r2SCAN run on MoN (Pnma), dissolved Hf, rich limits set by the pure elements or spontaneous vacancies, ignoring other compounds (remark: this method missed its lab check; the perfect host can distort, which makes this less sure; this route is in doubt) finished: Mo-rich equilibrium activation enthalpy of diffusion via V_Mo, with its most stable site as the zero of energy = 3.50 eV, activation energy for Mo-vacancy-mediated diffusion at equilibrium under N-rich conditions, referenced to the most stable site = 2.48 eV
PBEsol on r2SCAN geometries run on molybdenum phosphide MoP (No. 187), Re dissolved, chemical potentials bounded by the elemental phases or spontaneous vacancy formation, competing compounds not considered (remark: the same calculation in r2SCAN missed its lab check) finished: Mo-rich equilibrium activation enthalpy of diffusion via V_Mo, with its most stable site as the zero of energy = 6.40 eV, activation energy for Mo-vacancy-mediated diffusion at equilibrium under P-rich conditions, referenced to the most stable site = 4.88 eV
r2SCAN run on molybdenum carbide Mo2C (No. 60), Pt dissolved, chemical potentials bounded by the elemental phases or spontaneous vacancy formation, competing compounds not considered (remark: this method missed its lab check) finished: Mo-rich equilibrium activation enthalpy of diffusion via V_Mo, with its most stable site as the zero of energy = 4.79 eV, activation energy for Mo-vacancy-mediated diffusion at equilibrium under C-rich conditions, referenced to the most stable site = 4.54 eV
optB86b-vdW on r2SCAN geometries run on intermetallic Mo3Al (No. 223), Ru dissolved, chemical potentials bounded by the elemental phases or spontaneous vacancy formation, competing compounds not considered (remark: the same calculation in r2SCAN missed its lab check; this route is in doubt) finished: Mo-rich equilibrium activation enthalpy of diffusion via V_Mo, with its most stable site as the zero of energy = 6.11 eV, activation energy for Mo-vacancy-mediated diffusion at equilibrium under Al-rich conditions, referenced to the most stable site = 5.81 eV
PBEsol on r2SCAN geometries run on molybdenum silicide Mo3Si (No. 223), Cr dissolved, chemical potentials bounded by the elemental phases or spontaneous vacancy formation, competing compounds not considered (remark: the same calculation in r2SCAN missed its lab check) finished: Mo-rich equilibrium activation enthalpy of diffusion via V_Mo, with its most stable site as the zero of energy = 5.02 eV, activation energy for Mo-vacancy-mediated diffusion at equilibrium under Si-rich conditions, referenced to the most stable site = 4.53 eV